Within DFT (LDA), a 5-layer stack of MoS2 in AbA BaB CbC BaB AbA stacking (stacking notation starts at the bottom, capitals mark anions) (remark: not checked against measurements) is found to have a mean electrostatic potential at layer 2's atoms minus layer 1's (from the bottom) of 15.4 mV, a mean electrostatic potential at layer 3's atoms minus layer 2's (from the bottom) of 81.7 mV, a mean electrostatic potential at layer 4's atoms minus layer 3's (from the bottom) of -81.7 mV and a mean electrostatic potential at layer 5's atoms minus layer 4's (from the bottom) of -15.4 mV. Within rev-vdW-DF2, a 3-layer stack of InSe in AbbA BccB CbbC stacking (stacking notation starts at the bottom, capitals mark anions) (remark: not checked against measurements) is found to have a mean electrostatic potential at layer 2's atoms minus layer 1's (from the bottom) of 6.8 mV and a mean electrostatic potential at layer 3's atoms minus layer 2's (from the bottom) of -17.4 mV. Within DFT (LDA), a 5-layer stack of BN in Ab Ca Ac Cb Bc stacking (stacking notation starts at the bottom, capitals mark anions) (remark: not checked against measurements) is found to have a mean electrostatic potential at layer 2's atoms minus layer 1's (from the bottom) of -129.0 mV, a mean electrostatic potential at layer 3's atoms minus layer 2's (from the bottom) of -0.1 mV, a mean electrostatic potential at layer 4's atoms minus layer 3's (from the bottom) of 143.1 mV and a mean electrostatic potential at layer 5's atoms minus layer 4's (from the bottom) of -12.9 mV. Within DFT (LDA), a 5-layer stack of WS2 in AbA CaC AbA BcB CbC stacking (stacking notation starts at the bottom, capitals mark anions) (remark: not checked against measurements) is found to have a mean electrostatic potential at layer 2's atoms minus layer 1's (from the bottom) of 90.5 mV, a mean electrostatic potential at layer 3's atoms minus layer 2's (from the bottom) of -78.2 mV, a mean electrostatic potential at layer 4's atoms minus layer 3's (from the bottom) of -79.0 mV and a mean electrostatic potential at layer 5's atoms minus layer 4's (from the bottom) of -13.0 mV. a 5-layer stack of WSe2 in AbA BcB CbC BcB CaC stacking (stacking notation starts at the bottom, capitals mark anions) was studied in optB86b-vdW (remark: not checked against measurements), where its mean electrostatic potential at layer 2's atoms minus layer 1's (from the bottom) equals -40.3 mV, its mean electrostatic potential at layer 3's atoms minus layer 2's (from the bottom) equals -1.0 mV, its mean electrostatic potential at layer 4's atoms minus layer 3's (from the bottom) equals -0.7 mV and its mean electrostatic potential at layer 5's atoms minus layer 4's (from the bottom) equals -57.6 mV. Within DFT (LDA), an 8-layer MoSe$_2$ slab with the stacking sequence AbA BcB CaC AbA BcB CaC AbA BcB (stacking notation starts at the bottom, capitals mark anions) (remark: not checked against measurements) is found to have a mean electrostatic potential at layer 2's atoms minus layer 1's (from the bottom) of -53.7 mV, a mean electrostatic potential at layer 3's atoms minus layer 2's (from the bottom) of -69.0 mV, a mean electrostatic potential at layer 4's atoms minus layer 3's (from the bottom) of -68.9 mV, a mean electrostatic potential at layer 5's atoms minus layer 4's (from the bottom) of -68.9 mV, a mean electrostatic potential at layer 6's atoms minus layer 5's (from the bottom) of -68.9 mV and a mean electrostatic potential at layer 7's atoms minus layer 6's (from the bottom) of -69.0 mV.